Task: estimate the DFT (LDA) result for GeSi11 (C2, no. 5).
Answer: hole mass (harmonic mean over directions) 0.211 m_e